Relaxed structures from a DFT study of the reaction Si-CH3 + CH3OH → Si-OCH3 + CH4 of one molecule with one Si-CH3 bond in organosilicate glass (SiCOH) with one methyl group to three Si (modelled as Si30C10O55H30)

They can include metastable forms, forms that only their symmetry keeps from distorting, and reference structures, such as a clean host or a free molecule. Many lattices were held, and may come from another functional. Learned potentials proposed many of the starting structures, and made any amorphous part.

A cell of the film with the gas or its products, at a minimum along the reaction's path (11 C, 34 H, 56 O and 30 Si atoms), relaxed in r2SCAN+rVV10:
131
Lattice="11.9512 -0.0943 0.067 -0.0942 12.1278 0.0674 0.0664 0.0679 11.9111" pbc="T T T"
O 10.154 1.195 0.066
Si 2.877 2.212 0.094
O 2.749 5.807 0.23
Si 9.777 11.724 0.313
O 2.967 10.546 0.402
O 8.91 3.484 0.616
C 8.054 11.252 0.736
O 3.577 0.951 0.834
Si 8.533 5.066 0.755
O 9.887 5.953 0.957
O 1.83 2.837 1.144
H 8.031 10.244 1.163
O 0.477 6.679 1.317
O 10.834 11.316 1.49
H 7.601 11.944 1.451
O 11.607 4.104 1.56
Si 2.943 11.68 1.558
Si 11.19 5.635 1.84
H 6.449 4.76 1.997
O 1.409 11.885 2.044
Si 0.589 3.058 2.125
C 7.396 5.278 2.18
O 11.696 1.607 2.286
H 7.175 6.339 2.333
Si 11.928 0.017 2.376
H 4.997 10.935 2.701
H 4.518 2.38 2.814
C 3.936 11.025 2.956
H 5.523 0.95 3.079
H 7.831 4.882 3.104
H 9.69 8.302 3.128
H 3.558 10.016 3.158
H 6.195 2.56 3.334
O 10.794 5.805 3.398
H 11.436 8.354 3.398
H 8.719 10.896 3.445
C 5.294 1.946 3.453
H 10.499 9.834 3.494
O 1.078 3.504 3.596
H 5.265 6.169 3.634
C 10.479 8.774 3.723
H 3.829 11.61 3.872
H 8.191 0.304 4.001
O 11.468 11.754 3.962
H 7.103 10.973 4.162
C 8.13 11.349 4.243
C 5.249 6.344 4.712
O 2.731 5.056 4.846
H 4.854 7.35 4.885
Si 1.364 4.22 5.014
Si 10.638 5.518 4.982
H 6.279 6.315 5.081
O 10.833 1.892 5.183
Si 4.851 2.039 5.232
Si 11.401 0.37 5.312
O 9.665 4.25 5.293
O 0.167 5.217 5.453
Si 10.221 8.455 5.513
O 3.408 1.361 5.64
O 4.85 3.631 5.573
Si 4.192 5.115 5.563
O 10.018 6.831 5.702
O 0.918 0.517 5.902
Si 8.778 10.973 5.931
Si 9.818 2.819 6.047
O 5.944 1.22 6.111
O 8.384 2.089 6.103
O 8.961 9.347 6.109
O 1.521 3.099 6.175
O 10.245 11.637 6.226
H 4.432 9.562 6.287
Si 2.014 1.574 6.437
O 11.539 8.865 6.374
Si 7.342 1.135 6.905
O 7.758 11.708 6.988
O 3.953 5.577 7.098
H 4.247 11.074 7.18
C 4.462 10.005 7.288
O 10.387 2.99 7.548
O 1.759 9.249 7.697
H 5.482 9.9 7.671
H 3.46 3.313 7.752
Si 0.154 9.115 7.801
H 4.533 1.899 7.923
O 2.109 1.292 8.032
H 5.156 3.555 8.136
O 1.553 6.068 8.103
H 6.049 6.106 8.091
C 4.307 2.897 8.286
O 7.188 1.681 8.401
Si 3.147 6.113 8.369
H 7.79 6.209 8.408
Si 3.237 9.18 8.372
O 3.627 7.626 8.648
O 11.472 10.314 8.597
O 11.071 5.197 8.795
C 6.795 6.358 8.847
O 11.686 7.751 8.789
Si 10.997 3.589 8.914
O 0.542 3.122 9.121
Si 0.272 6.366 9.055
H 6.696 7.421 9.087
H 4.061 2.831 9.336
H 4.185 0.116 9.446
Si 1.266 1.695 9.357
H 5.797 11.731 9.42
O 0.111 0.597 9.579
O 3.427 5.206 9.669
O 3.177 9.858 9.846
Si 6.797 2.151 9.897
C 5.127 0.056 9.998
O 6.629 3.75 9.995
Si 11.625 11.081 10.002
O 10.059 3.216 10.156
O 5.496 1.363 10.427
Si 6.674 5.336 10.363
O 0.681 6.266 10.622
O 2.219 1.75 10.655
O 0.841 10.521 10.837
O 10.253 11.023 10.847
O 8.015 1.73 10.859
H 4.888 11.554 10.944
Si 3.876 5.067 11.214
Si 2.25 9.82 11.166
O 5.374 5.661 11.318
O 7.972 5.658 11.273
Si 9.342 2.47 11.389
O 3.932 3.508 11.653
O 1.985 8.313 11.665
H 7.509 11.324 11.741
Si 1.501 6.804 11.913

A cell of the film after the reaction, with the volatile product taken out (10 C, 30 H, 56 O and 30 Si atoms), relaxed in r2SCAN+rVV10:
126
Lattice="11.9512 -0.0943 0.067 -0.0942 12.1278 0.0674 0.0664 0.0679 11.9111" pbc="T T T"
Si 2.961 2.255 0.198
O 2.757 5.761 0.18
Si 9.671 11.6 0.313
O 3.139 10.528 0.427
O 8.908 3.501 0.621
Si 8.517 5.085 0.644
C 8.02 10.853 0.596
O 3.659 0.944 0.847
O 9.894 5.951 0.846
H 8.101 9.806 0.905
O 1.974 2.877 1.306
O 0.489 6.73 1.317
H 7.46 11.399 1.359
O 11.695 4.165 1.494
Si 2.91 11.699 1.524
O 10.659 11.408 1.605
O 1.307 11.923 1.678
Si 11.189 5.669 1.769
H 6.421 4.847 1.866
C 7.349 5.409 2.021
O 11.665 1.682 2.114
Si 0.614 3.104 2.112
H 7.094 6.471 2.082
Si 11.922 0.102 2.285
H 4.477 2.435 3.031
H 7.782 5.103 2.98
H 9.883 8.488 3.094
H 4.698 10.97 3.062
C 3.619 11.141 3.121
H 5.468 0.981 3.214
O 10.753 5.824 3.318
H 11.615 8.376 3.434
H 3.146 10.184 3.368
H 8.77 10.851 3.395
H 6.184 2.574 3.47
C 5.277 1.974 3.622
O 1.006 3.48 3.628
H 10.794 9.922 3.59
C 10.681 8.852 3.749
H 8.233 0.265 3.926
H 5.628 5.896 3.89
H 3.412 11.833 3.942
O 11.812 11.923 3.937
H 7.162 10.923 4.133
C 8.184 11.316 4.191
O 2.862 4.934 4.786
H 4.899 7.21 4.811
Si 10.704 5.555 4.915
C 5.37 6.226 4.898
Si 1.414 4.244 4.987
O 10.908 1.91 5.175
Si 11.545 0.421 5.314
O 9.766 4.272 5.259
O 0.27 5.336 5.345
Si 4.895 2.014 5.419
H 6.299 6.335 5.468
Si 10.332 8.475 5.511
Si 4.229 5.032 5.684
O 10.085 6.857 5.653
O 3.439 1.376 5.812
O 4.914 3.573 5.872
Si 8.877 10.969 5.867
O 8.436 2.107 6.014
Si 9.877 2.841 6.013
O 0.949 0.596 6.121
O 9.047 9.348 6.075
O 10.371 11.591 6.081
O 1.53 3.182 6.201
O 5.995 1.167 6.259
H 4.558 8.911 6.413
O 11.627 8.86 6.415
Si 2.05 1.693 6.575
Si 7.472 1.142 6.904
O 7.917 11.728 6.959
H 4.39 10.549 7.059
O 3.814 5.509 7.167
C 4.569 9.503 7.333
O 10.412 3.02 7.524
O 1.808 9.099 7.828
H 5.572 9.434 7.765
Si 0.194 9.052 7.862
H 5.989 6.705 8.131
O 2.225 1.614 8.18
O 1.397 5.87 8.169
H 7.753 6.596 8.309
O 7.452 1.715 8.401
Si 2.985 5.879 8.474
Si 3.279 8.92 8.497
O 11.571 10.279 8.657
C 6.811 6.742 8.85
O 11.613 7.682 8.78
O 3.446 7.36 8.941
Si 10.833 3.544 8.992
O 10.889 5.164 9.001
Si 0.154 6.3 9.125
H 5.594 11.944 9.081
H 3.954 0.144 9.218
O 0.368 3.13 9.315
H 6.835 7.741 9.296
Si 1.278 1.808 9.483
O 6.502 3.989 9.467
C 4.942 0.318 9.644
O 0.258 0.567 9.61
Si 6.628 2.385 9.629
O 5.154 1.733 9.69
O 3.298 4.847 9.677
O 3.348 9.753 9.891
O 9.758 3.028 10.062
Si 11.769 11.059 10.054
Si 6.643 5.467 10.155
O 0.659 6.319 10.662
H 4.888 12.026 10.72
O 2.199 1.898 10.793
O 1.014 10.502 10.846
O 10.413 10.973 10.919
O 7.486 2.058 10.968
O 7.951 5.543 11.115
O 5.332 5.706 11.121
Si 3.885 4.989 11.185
Si 2.408 9.785 11.206
Si 9.009 2.448 11.371
H 7.509 10.955 11.577
O 2.087 8.304 11.739
O 4.087 3.503 11.799
O 9.754 1.139 11.907
Si 1.538 6.811 11.927

A cell of the film after the reaction, with the volatile product taken out (10 C, 30 H, 56 O and 30 Si atoms), relaxed in r2SCAN+rVV10:
126
Lattice="11.9512 -0.0943 0.067 -0.0942 12.1278 0.0674 0.0664 0.0679 11.9111" pbc="T T T"
Si 2.968 2.257 0.193
O 2.755 5.761 0.183
Si 9.676 11.604 0.313
O 3.14 10.534 0.424
O 8.903 3.503 0.619
Si 8.515 5.088 0.644
C 8.028 10.851 0.602
O 3.67 0.948 0.842
O 9.892 5.954 0.847
H 8.114 9.805 0.915
O 1.978 2.872 1.302
O 0.488 6.737 1.317
H 7.464 11.398 1.363
O 11.702 4.168 1.468
Si 2.921 11.704 1.523
O 10.674 11.411 1.596
O 1.32 11.934 1.688
Si 11.192 5.669 1.762
H 6.419 4.852 1.869
C 7.35 5.408 2.025
O 11.669 1.688 2.12
Si 0.618 3.112 2.101
H 7.101 6.471 2.096
Si 11.929 0.108 2.286
H 7.786 5.092 2.98
H 4.723 10.983 3.044
H 4.449 2.488 3.051
H 9.884 8.478 3.091
C 3.643 11.144 3.113
H 5.441 1.032 3.194
O 10.762 5.813 3.314
H 11.616 8.378 3.432
H 3.18 10.181 3.359
H 8.77 10.849 3.394
H 6.161 2.619 3.471
C 5.256 2.017 3.623
O 1.008 3.507 3.612
H 10.784 9.92 3.579
C 10.679 8.851 3.745
H 8.238 0.267 3.923
H 5.675 5.851 3.919
H 3.437 11.83 3.939
O 11.809 11.923 3.937
H 7.16 10.929 4.127
C 8.184 11.317 4.188
O 2.867 4.936 4.795
H 4.926 7.187 4.791
Si 10.707 5.552 4.912
C 5.392 6.204 4.912
Si 1.416 4.249 4.982
O 10.911 1.907 5.182
Si 11.544 0.416 5.316
O 9.768 4.27 5.255
O 0.272 5.338 5.349
Si 4.888 2.019 5.423
H 6.306 6.323 5.502
Si 10.329 8.475 5.507
O 10.085 6.856 5.645
Si 4.229 5.032 5.699
O 3.438 1.363 5.808
O 4.897 3.567 5.912
Si 8.874 10.968 5.864
O 8.439 2.107 6.012
Si 9.879 2.841 6.014
O 0.948 0.586 6.123
O 9.042 9.345 6.07
O 10.369 11.586 6.08
O 5.998 1.165 6.242
O 1.528 3.171 6.184
H 4.571 8.872 6.43
O 11.621 8.861 6.413
Si 2.049 1.686 6.57
Si 7.47 1.142 6.897
H 4.389 10.524 7.039
O 7.916 11.728 6.957
O 3.812 5.535 7.173
C 4.571 9.485 7.337
O 10.411 3.029 7.525
O 1.807 9.095 7.82
H 5.57 9.429 7.779
Si 0.193 9.053 7.86
H 5.988 6.706 8.13
O 2.225 1.618 8.174
O 1.391 5.869 8.171
H 7.752 6.588 8.304
O 7.442 1.717 8.394
Si 2.978 5.884 8.483
Si 3.274 8.918 8.5
O 11.577 10.282 8.656
C 6.812 6.74 8.846
O 11.608 7.684 8.778
Si 10.833 3.547 8.994
O 10.884 5.167 9.014
O 3.431 7.363 8.963
H 5.565 11.952 9.048
Si 0.15 6.304 9.129
H 3.934 0.153 9.246
O 0.37 3.133 9.312
H 6.843 7.741 9.29
Si 1.282 1.812 9.479
O 6.501 3.99 9.47
C 4.936 0.321 9.641
O 0.264 0.57 9.61
Si 6.625 2.386 9.627
O 5.15 1.735 9.693
O 3.294 4.845 9.679
O 3.337 9.764 9.887
O 9.759 3.024 10.062
Si 11.769 11.063 10.053
Si 6.641 5.47 10.155
O 0.661 6.329 10.663
H 4.914 12.018 10.712
O 2.206 1.902 10.787
O 1.006 10.503 10.855
O 10.408 10.984 10.91
O 7.488 2.054 10.963
O 7.948 5.548 11.116
O 5.329 5.712 11.118
Si 3.884 4.993 11.185
Si 2.405 9.79 11.207
Si 9.008 2.448 11.371
H 7.518 10.946 11.582
O 2.093 8.309 11.745
O 4.092 3.508 11.8
O 9.754 1.143 11.914
Si 1.54 6.817 11.929

A cell of the film after the gas was taken out (10 C, 30 H, 55 O and 30 Si atoms), relaxed in r2SCAN+rVV10:
125
Lattice="11.9512 -0.0943 0.067 -0.0942 12.1278 0.0674 0.0664 0.0679 11.9111" pbc="T T T"
O 2.675 5.897 0.096
Si 2.819 2.405 0.167
Si 9.589 11.765 0.255
O 3.042 10.667 0.379
C 7.905 11.1 0.543
O 8.844 3.624 0.575
Si 8.442 5.206 0.601
O 3.535 1.093 0.795
O 9.809 6.09 0.801
H 7.939 10.041 0.817
O 0.413 6.878 1.237
O 1.905 3.053 1.315
H 7.384 11.648 1.333
O 11.614 4.314 1.444
Si 2.811 11.836 1.474
O 10.56 11.56 1.559
O 1.209 12.054 1.631
Si 11.116 5.822 1.71
H 6.353 4.937 1.822
C 7.275 5.507 1.984
O 11.587 1.829 2.068
Si 0.52 3.259 2.088
H 7.008 6.566 2.057
Si 11.828 0.247 2.238
H 7.709 5.194 2.94
H 4.334 2.589 3.034
H 9.817 8.636 3.022
H 4.613 11.126 3.002
C 3.533 11.291 3.069
H 5.362 1.161 3.209
O 10.707 5.99 3.265
H 3.067 10.332 3.326
H 8.699 10.985 3.315
H 11.545 8.525 3.382
H 6.043 2.771 3.453
H 10.719 10.069 3.531
C 5.153 2.151 3.615
O 0.884 3.631 3.61
H 5.451 5.981 3.742
C 10.607 8.999 3.687
O 11.82 -0.058 3.823
H 8.148 0.398 3.835
H 3.328 11.985 3.888
H 7.085 11.05 4.038
C 8.104 11.45 4.103
H 4.825 7.33 4.689
O 2.746 5.077 4.758
C 5.268 6.331 4.761
Si 10.611 5.705 4.856
Si 1.303 4.384 4.97
O 10.828 2.058 5.124
O 9.663 4.418 5.159
Si 11.453 0.565 5.266
O 0.158 5.473 5.333
H 6.232 6.415 5.274
Si 4.787 2.176 5.417
Si 10.24 8.622 5.446
Si 4.127 5.195 5.628
O 9.985 7.005 5.59
O 3.344 1.512 5.815
Si 8.781 11.112 5.787
O 8.342 2.243 5.898
Si 9.774 2.993 5.927
O 4.779 3.73 5.888
O 8.951 9.492 6.001
O 10.271 11.737 6.021
O 0.848 0.732 6.086
O 1.432 3.317 6.179
O 5.901 1.346 6.252
H 4.53 9.043 6.391
O 11.531 9.011 6.355
Si 1.943 1.826 6.558
Si 7.404 1.294 6.835
O 7.814 11.869 6.868
H 4.329 10.695 6.999
O 3.749 5.765 7.09
C 4.507 9.655 7.298
O 10.28 3.196 7.445
O 1.727 9.267 7.746
Si 0.113 9.211 7.797
H 5.493 9.603 7.768
O 1.32 6.025 8.095
H 5.909 6.768 8.069
O 2.098 1.74 8.166
H 7.672 6.615 8.22
O 7.475 1.881 8.324
Si 2.907 6.066 8.408
Si 3.189 9.097 8.442
O 11.483 10.429 8.602
O 11.545 7.841 8.721
C 6.743 6.793 8.775
H 5.057 0.636 8.922
Si 10.718 3.715 8.908
O 10.799 5.333 8.911
O 3.334 7.54 8.921
Si 0.074 6.453 9.05
O 0.245 3.28 9.229
H 6.803 7.797 9.206
H 4.167 2.118 9.26
Si 1.125 1.948 9.45
O 6.426 4.049 9.458
O 0.104 0.713 9.573
C 5.002 1.501 9.593
Si 6.582 2.429 9.577
O 3.234 4.998 9.578
O 3.242 9.956 9.82
O 9.655 3.22 9.997
Si 11.655 11.194 10.009
Si 6.571 5.542 10.104
H 4.788 1.121 10.595
O 0.576 6.452 10.587
O 2.003 2.063 10.79
O 0.911 10.659 10.805
O 7.453 2.132 10.924
O 10.304 11.079 10.878
Si 3.797 5.12 11.1
O 7.869 5.658 11.074
O 5.256 5.808 11.063
Si 2.313 9.945 11.142
Si 8.96 2.587 11.309
H 7.382 11.262 11.536
O 2.008 8.448 11.648
O 3.964 3.613 11.684
O 9.767 1.301 11.813
Si 1.459 6.956 11.845

A cell of the film with the gas or its products, at a minimum along the reaction's path (11 C, 34 H, 56 O and 30 Si atoms), relaxed in r2SCAN+rVV10:
131
Lattice="12.0529 -0.1665 0.149 -0.1665 11.8521 0.194 0.1479 0.1981 12.4905" pbc="T T T"
H 0.681 5.293 0.13
O 10.485 0.104 0.246
O 3.96 9.236 0.586
C 8.381 9.528 0.565
H 9.465 9.637 0.614
O 4.419 1.035 0.721
Si 8.744 5.374 0.77
Si 2.865 1.494 0.902
H 7.938 10.42 1.009
O 5.652 7.27 1.096
O 6.853 1.978 1.188
H 3.382 3.886 1.207
H 10.217 7.294 1.207
H 8.088 8.675 1.182
O 9.499 2.142 1.537
H 2.687 6.541 1.632
Si 10.271 0.734 1.717
Si 5.657 1.042 1.736
C 2.75 3.147 1.707
H 1.723 3.524 1.737
O 8.007 4.286 1.735
Si 4.484 8.21 1.736
C 9.695 6.545 1.81
O 2.084 0.407 1.859
Si 8.056 2.708 2
O 6.052 11.394 2.167
H 10.446 5.965 2.358
C 3.121 7.18 2.409
O 11.671 0.995 2.487
H 9.071 7.062 2.546
H 3.108 3.049 2.736
O 9.19 11.554 2.738
H 2.327 7.819 2.807
Si 0.9 0.374 2.963
O 5.161 9.041 2.969
O 5.124 1.599 3.174
H 3.481 6.535 3.217
H 11.804 7.652 3.277
Si 5.908 10.378 3.431
O 0.287 10.707 3.502
O 7.882 2.381 3.56
O 7.404 10.054 3.975
Si 8.767 10.913 4.159
O 1.371 1.101 4.322
C 11.842 7.844 4.352
H 0.776 7.712 4.569
O 5.071 11.153 4.6
Si 5.113 0.913 4.651
Si 11.527 9.611 4.722
O 9.928 9.931 4.663
H 11.092 7.207 4.833
O 8.709 0.298 4.994
Si 7.916 1.714 5.018
O 3.782 1.336 5.41
H 2.018 3.935 5.388
O 6.389 1.452 5.494
H 6.425 7.903 5.464
Si 2.188 1.495 5.669
H 7.054 6.319 5.948
O 8.671 2.769 5.952
H 5.31 6.632 5.998
O -0.044 10.141 6.079
C 1.741 3.205 6.155
C 6.295 7.078 6.171
H 0.658 3.27 6.31
O 1.845 0.471 6.873
H -0.014 6.886 6.908
H 2.233 3.482 7.093
Si 9.03 3.241 7.439
O 9.778 4.67 7.374
H 0.778 5.463 7.613
Si 11.463 10.185 7.731
C 0.102 6.297 7.822
O 10.615 11.557 7.833
Si 6.459 7.654 7.907
H 4.033 4.832 8.003
O 3.275 10.377 8.011
O 10.005 2.133 8.126
O 7.869 8.463 8.094
O 10.507 8.951 8.121
O 8.243 0.146 8.292
O 7.664 3.347 8.292
O 5.237 8.66 8.284
Si 2.033 11.367 8.308
Si 9.784 0.58 8.536
Si 10.523 5.534 8.55
H 0.576 6.928 8.58
O 0.703 10.453 8.562
H 3.362 6.294 8.751
O 5.593 11.25 8.802
O 6.445 6.38 8.929
Si 9.254 8.307 8.914
Si 4.58 9.991 8.902
C 3.821 5.322 8.962
O 9.573 6.734 9.075
O 2.577 0.415 9.421
H 3.082 4.728 9.505
Si 6.858 11.877 9.567
Si 7.209 3.028 9.817
O 10.672 4.507 9.811
Si 5.409 5.513 9.848
O 6.683 1.506 9.937
O 10.031 0.407 10.128
O 6.046 4.054 10.199
H 0.308 5.003 10.278
O 9.122 9.049 10.342
O 4.161 9.753 10.44
O 1.171 5.341 10.559
H 1.452 8.303 10.612
O 0.409 0.493 10.761
O 8.507 3.213 10.777
O 7.281 10.929 10.796
Si 2.001 0.412 10.939
Si 9.998 3.754 11.075
Si 11.029 0.905 11.292
O 5.273 6.264 11.299
H 2.648 7.221 11.316
O 6.736 8.424 11.274
Si 7.922 9.543 11.341
O 10.999 2.521 11.389
C 2.086 8.14 11.491
Si 3.196 9.573 11.733
O 2.43 1.668 11.867
C 1.414 4.913 11.888
O 2.293 10.92 11.888
H 1.192 3.85 12.013
H 2.476 5.073 12.086
Si 6.389 7.096 12.127
O 9.953 4.792 12.302
O 7.755 6.252 12.327
H 1.423 7.981 12.348

A cell of the film with the gas or its products, at a minimum along the reaction's path (11 C, 34 H, 56 O and 30 Si atoms), relaxed in r2SCAN+rVV10:
131
Lattice="12.0529 -0.1665 0.149 -0.1665 11.8521 0.194 0.1479 0.1981 12.4905" pbc="T T T"
O 10.503 0.082 0.201
O 0.547 5.325 0.325
H 11.649 4.998 0.365
O 3.988 9.212 0.522
C 8.411 9.511 0.476
H 9.494 9.632 0.527
O 4.417 1.033 0.657
Si 8.772 5.365 0.729
Si 2.871 1.536 0.796
H 7.956 10.397 0.922
H 3.457 3.906 0.97
O 5.715 7.279 1.041
O 6.843 1.977 1.144
H 8.128 8.653 1.092
H 10.263 7.267 1.193
O 9.489 2.136 1.455
C 2.781 3.227 1.502
H 1.776 3.659 1.469
H 2.703 6.52 1.557
Si 10.266 0.734 1.659
Si 5.645 1.038 1.682
O 8.01 4.279 1.669
Si 4.516 8.19 1.676
O 2.063 0.482 1.768
C 9.713 6.529 1.785
Si 8.055 2.7 1.943
O 6.047 11.39 2.112
C 3.167 7.138 2.333
H 10.442 5.951 2.363
O 11.646 1.012 2.455
H 3.11 3.188 2.546
H 9.069 7.059 2.494
O 9.168 11.561 2.668
H 2.382 7.767 2.765
Si 0.904 0.411 2.894
O 5.171 9.033 2.914
O 5.113 1.595 3.122
H 3.541 6.473 3.118
H 11.865 7.656 3.172
Si 5.913 10.374 3.376
O 0.315 10.734 3.427
O 7.905 2.389 3.509
O 7.411 10.052 3.921
Si 8.774 10.914 4.094
C 11.88 7.856 4.247
O 1.395 1.125 4.254
H 0.811 7.734 4.48
O 5.083 11.15 4.55
Si 5.123 0.91 4.599
Si 11.552 9.618 4.626
O 9.95 9.937 4.574
H 11.131 7.213 4.721
O 8.723 0.295 4.937
Si 7.935 1.715 4.966
O 3.799 1.329 5.375
O 6.405 1.456 5.432
H 2.009 3.924 5.407
H 6.405 7.904 5.407
Si 2.2 1.478 5.618
O 8.691 2.762 5.911
H 6.993 6.297 5.86
H 5.259 6.657 5.928
O -0.029 10.123 5.993
C 6.258 7.072 6.102
C 1.748 3.171 6.156
H 0.667 3.224 6.329
O 1.85 0.419 6.792
H 0.1 6.848 6.903
H 2.253 3.42 7.094
O 9.888 4.64 7.318
Si 9.102 3.229 7.388
H 0.881 5.451 7.666
Si 11.485 10.142 7.65
C 0.187 6.28 7.834
Si 6.45 7.621 7.843
O 10.656 11.519 7.79
O 3.309 10.358 7.946
H 3.91 4.831 8.046
O 7.886 8.38 8.025
O 10.519 8.907 8.019
O 10.068 2.104 8.056
O 8.287 0.133 8.213
O 5.268 8.661 8.244
Si 2.046 11.324 8.23
O 7.759 3.366 8.272
Si 9.827 0.557 8.477
Si 10.599 5.497 8.524
O 0.732 10.384 8.478
H 0.62 6.946 8.588
O 5.628 11.268 8.709
O 6.381 6.334 8.846
Si 9.281 8.259 8.833
Si 4.621 10.006 8.839
H 3.208 6.164 8.974
O 9.624 6.694 9.019
C 3.763 5.225 9.059
O 2.573 0.379 9.341
Si 6.901 11.869 9.486
H 3.153 4.504 9.612
Si 7.278 3.022 9.782
O 10.723 4.484 9.782
Si 5.413 5.467 9.828
O 6.757 1.496 9.875
O 10.048 0.403 10.076
O 6.085 4.022 10.15
O 9.152 9.024 10.25
O 4.225 9.805 10.387
H 1.558 8.322 10.455
O 0.421 0.448 10.711
H 1.021 5.561 10.745
O 7.308 10.899 10.702
O 8.55 3.22 10.774
Si 2.015 0.384 10.866
Si 10.059 3.74 11.038
H 2.798 7.248 11.13
Si 11.05 0.879 11.247
O 6.771 8.395 11.19
O 5.316 6.231 11.271
C 2.177 8.123 11.339
Si 7.955 9.518 11.251
O 11.036 2.493 11.364
H 1.162 3.95 11.506
C 1.341 5.022 11.646
Si 3.243 9.574 11.661
O 2.458 1.663 11.752
H 2.413 5.18 11.778
O 2.318 10.903 11.83
Si 6.437 7.084 12.073
H 1.51 7.868 12.169
O 10.017 4.782 12.281
O 7.81 6.246 12.258

A cell of the film with the gas or its products, at a minimum along the reaction's path (11 C, 34 H, 56 O and 30 Si atoms), relaxed in r2SCAN+rVV10:
131
Lattice="12.0529 -0.1665 0.149 -0.1665 11.8521 0.194 0.1479 0.1981 12.4905" pbc="T T T"
O 10.323 0.154 0.439
O 3.784 9.19 0.726
C 8.283 9.572 0.757
H 9.362 9.716 0.824
O 4.211 1.195 0.895
Si 2.636 1.594 1.012
H 3.051 4.008 0.985
Si 8.703 5.454 0.966
H 7.805 10.441 1.211
O 5.634 7.383 1.298
O 6.63 2.147 1.379
H 1.363 3.657 1.417
H 10.183 7.356 1.44
H 8.012 8.698 1.355
C 2.401 3.336 1.556
O 9.29 2.21 1.671
Si 10.088 0.824 1.889
Si 5.441 1.197 1.92
O 7.9 4.396 1.912
H 2.743 6.427 1.865
Si 4.39 8.247 1.907
C 9.644 6.61 2.03
O 1.898 0.56 2.054
Si 7.878 2.817 2.172
O 5.856 11.55 2.337
H 2.658 3.447 2.615
H 10.377 6.024 2.594
C 3.118 7.129 2.616
O 11.476 1.125 2.667
H 9.006 7.13 2.751
O 9.012 11.655 2.923
H 2.27 7.706 2.998
Si 0.704 0.507 3.148
O 4.993 9.169 3.108
O 4.891 1.737 3.36
H 3.536 6.547 3.444
H 11.689 7.778 3.4
Si 5.718 10.511 3.585
O 7.716 2.484 3.733
O 0.087 10.837 3.671
O 7.208 10.195 4.151
Si 8.586 11.026 4.345
O 1.169 1.217 4.516
C 11.699 7.959 4.476
H 0.637 7.861 4.71
Si 4.91 1.018 4.824
O 9.735 10.02 4.836
O 4.861 11.263 4.75
H 10.967 7.29 4.941
Si 11.339 9.711 4.873
O 8.55 0.414 5.184
Si 7.738 1.824 5.197
O 3.583 1.401 5.611
O 6.209 1.535 5.649
H 4.65 4.079 5.579
H 1.745 4.001 5.667
H 6.514 8.191 5.709
Si 1.991 1.559 5.876
H 6.941 6.505 6.023
H 5.237 6.986 5.956
O 8.468 2.892 6.14
C 6.233 7.3 6.279
C 1.526 3.244 6.426
O 11.822 10.04 6.385
H 0.451 3.268 6.636
C 4.806 4.257 6.645
H 5.853 4.496 6.826
O 1.651 0.493 7.047
H 4.179 5.083 6.982
H 4.55 3.355 7.204
H 2.062 3.514 7.341
H 11.938 6.842 7.309
Si 8.927 3.304 7.622
O 9.72 4.711 7.588
H 0.684 5.533 7.72
Si 11.307 10.179 7.906
C 0.03 6.354 8.025
Si 6.295 7.707 8.066
O 3.164 10.447 8.141
O 10.457 11.537 8.086
O 9.889 2.141 8.225
O 10.368 8.923 8.268
O 7.742 8.402 8.362
O 5.143 8.784 8.43
O 8.076 0.197 8.473
O 7.602 3.423 8.535
Si 1.875 11.367 8.453
Si 9.623 0.619 8.716
O 0.577 10.407 8.7
Si 10.474 5.553 8.783
H 0.546 6.934 8.796
O 6.1 6.395 9.022
Si 9.151 8.296 9.132
Si 4.432 10.061 9.083
O 5.411 11.352 9.102
O 9.505 6.734 9.342
Si 6.897 0.098 9.603
O 2.391 0.38 9.594
H 1.898 4.465 9.633
O 3.753 5.339 9.592
H 3.254 3.341 9.938
O 10.661 4.524 10.02
Si 7.159 3.105 10.06
C 2.868 4.349 10.124
Si 5.27 5.544 10.114
O 6.622 1.586 10.185
O 9.832 0.535 10.321
O 5.966 4.112 10.42
O 9.053 9.113 10.527
O 3.946 9.712 10.581
H 1.279 8.145 10.818
O 0.195 0.413 10.914
O 8.457 3.314 11.012
O 7.192 10.989 11.001
Si 1.787 0.327 11.097
H 2.727 4.48 11.203
Si 9.977 3.817 11.294
O 6.66 8.485 11.431
Si 10.874 0.942 11.481
O 5.241 6.315 11.548
H 2.557 7.113 11.486
Si 7.847 9.603 11.522
O 10.94 2.553 11.618
C 1.948 8.004 11.674
Si 3.004 9.496 11.883
O 2.221 1.6 11.989
O 2.06 10.819 12.036
Si 6.359 7.179 12.334
O 9.923 4.861 12.52
O 7.744 6.366 12.508
H 1.325 7.823 12.557
